Calculated properties

We ran DFT-HSE06 on the (S_N–v_N) defect complex in c-BN (charge +1, spin 1/2, about Cs symmetry, nucleus: B with 3 N at 1.50 to 1.55 Å, with the most spin, mean of 2 alike) (remark: a lower, rearranged state exists; in a test radical the isotropic part was over 25% off the all-electron value) and found that its smallest-magnitude principal value of the ¹¹B hyperfine tensor is 80.3 MHz, its middle ¹¹B hyperfine tensor eigenvalue (ordered by magnitude) is 82.1 MHz, its boron-11 HFC principal value (largest in magnitude) is 132 MHz and its core polarisation term of the ¹¹B isotropic HFCC is -21.3 MHz. We ran RPBE on r2SCAN geometries on the point defect Sn_Mo in hexagonal MoC [#187] (chemical potentials bounded by the elemental phases or spontaneous vacancy formation, competing compounds not considered) (remark: not checked against measurements) and found that its defect formation energy of dissolved Sn, Mo-rich chemical potentials, bulk Sn reference is 5.28 eV and its defect formation energy of dissolved Sn, C-rich chemical potentials, bulk Sn reference is 4.91 eV.